{"compound": "gas-phase dissociative ionization e⁻ + Co(CO)2(NO)(PMe3) → Co(CO)(NO)(PMe3) + CO⁺ + 2 e⁻", "method": "r2SCAN-D4//ωB97X-D3(BJ)", "remark": "not checked against measurements", "thermodynamic threshold energy at 0 K [eV]": 15.99}
{"compound": "gas-phase dissociative ionization e⁻ + CoCp(CO)(CNMe) → CoCp(CNMe) + CO⁺ + 2 e⁻", "system": "CNMe: methyl isocyanide", "method": "ωB97M-V//ωB97X-D3(BJ)", "remark": "not checked against measurements", "thermodynamic threshold energy at 0 K [eV]": 15.27}
{"compound": "the gas-phase dissociative ionization e⁻ + RhCp(NCMe) → Rh(NCMe) + Cp⁺ + 2 e⁻", "system": "NCMe: acetonitrile", "method": "ωB97M-V//ωB97X-D3(BJ)", "remark": "not checked against measurements", "thermodynamic threshold energy at 0 K [eV]": 11.67}
{"compound": "gas-phase dissociative ionization e⁻ + Zr(SiH3)(NMe2)3 → Zr(SiH3)(NMe2)2 + NMe2⁺ (rearranged) + 2 e⁻", "method": "PBE0-D3(BJ)//ωB97X-D3(BJ)", "remark": "not checked against measurements", "thermodynamic threshold energy at 0 K [eV]": 9.77}
{"compound": "the gas-phase dissociative ionization e⁻ + V(NtBu)F3 → V(NtBu)F2 + F⁺ + 2 e⁻", "method": "PBE0-D3(BJ)//ωB97X-D3(BJ)", "remark": "not checked against measurements; the double hybrid and the other functionals disagree", "thermodynamic threshold energy at 0 K [eV]": 22.36}
{"compound": "the gas-phase dissociative ionization e⁻ + BH(tBu)2 → B(tBu)2⁺ + H + 2 e⁻", "method": "B2GP-PLYP-D3(BJ)//ωB97X-D3(BJ)", "remark": "not checked against measurements", "thermodynamic threshold energy at 0 K [eV]": 9.74}
{"compound": "the gas-phase ion-pair formation e⁻ + Mo(CO)5(SMe2) → Mo(CO)5⁻ + Me2S⁺ + e⁻", "method": "B2GP-PLYP-D3(BJ)//ωB97X-D3(BJ)", "remark": "not checked against measurements", "thermodynamic threshold energy at 0 K [eV]": 8.15}
{"compound": "gas-phase dissociative electron attachment e⁻ + GaMe2(iPr-amd) → GaMe(iPr-amd)⁻ + CH3", "system": "iPr-amd: N,N'-diisopropylacetamidinato", "method": "ωB97M-V//ωB97X-D3(BJ)", "remark": "not checked against measurements", "thermodynamic threshold energy at 0 K [eV]": 2.46}
{"compound": "the gas-phase dissociative ionization e⁻ + IrCp(vtms) → IrCp + SiMe3(vinyl)⁺ + 2 e⁻", "system": "vtms: vinyltrimethylsilane", "method": "ωB97M-V//ωB97X-D3(BJ)", "remark": "not checked against measurements", "thermodynamic threshold energy at 0 K [eV]": 12.47}
{"compound": "gas-phase dissociative ionization e⁻ + MnCp(CO)(NCMe) → MnCp(CO) + MeCN⁺ + 2 e⁻", "system": "NCMe: acetonitrile", "method": "ωB97M-V//ωB97X-D3(BJ)", "remark": "not checked against measurements; a ground state's spin is unsure", "thermodynamic threshold energy at 0 K [eV]": 12.41}
{"compound": "gas-phase dissociative ionization e⁻ + LaPhCl2 → LaCl2⁺ + Ph + 2 e⁻", "method": "PBE0-D3(BJ)//ωB97X-D3(BJ)", "remark": "not checked against measurements", "thermodynamic threshold energy at 0 K [eV]": 9.20}
{"compound": "gas-phase ion-pair formation e⁻ + AsMe2(OiPr) → AsMe2⁻ + OiPr⁺ (rearranged) + e⁻", "method": "r2SCAN-D4//ωB97X-D3(BJ)", "remark": "not checked against measurements", "thermodynamic threshold energy at 0 K [eV]": 8.03}